First-principles data

We ran DFT (PBE) on Ca5Sb3H (space group P6_3/mcm) and found that its formation energy is -0.98 eV per atom.
We ran PBEsol+DMFT at 600 K on Ba2Ag2NiO2Se2 (space group I4/mmm) (double counting: following, kelvin: 600) and found that its magnetic ions' share of the states at the poorer edge of the gap by DMFT, taken as 0 if there is no gap or a wide band sets it is 10 %.
When silver permanganate (space group I-42m) is calculated with r2SCAN+rVV10, the net magnetic moment is 0.00 μB per atom.
When Ti2OsIr (space group P4/mmm) is calculated with DFT (r2SCAN), the bulk modulus is 253 GPa.